{"formula": "amorphous InGaZnO₄ (a-InGaZnO₄)", "case": "O atom (bonded to 2 In, 1 Ga and 1 Zn; 2.80 Å from the defect) at interstitial H (charge +1; as a hydroxyl; nearest metals Zn at 2.5 Å, Ga at 2.5 Å, In at 2.6 Å, Zn at 2.6 Å and In at 2.9 Å)", "xc": "HSE06 on r2SCAN geometries", "remark": "such values missed their lab check; a learned potential made the glass; includes a lasting rearrangement of the glass", "quadrupole coupling C_Q of ¹⁷O [MHz]": 1.92}